N dangling bond + H, backed by two Si, near the interface of Si3N4 on polar Al0.25Ga0.75N faces, within amorphous Si3N4, 2.8 Å from interface 1 (Al0.25Ga0.75N (0001), metal face, against Si3N4); DFT-r2SCAN (remark: one site in one model; a lower structure may be missing; the defect moves or rebonds away from this site; not checked against measurements); H passivation (binding) energy vs. interstitial H at 5.7 Å depth in amorphous Si3N4, EC − EF = 0 in Al0.25Ga0.75N, positive if bound: -0.17 eV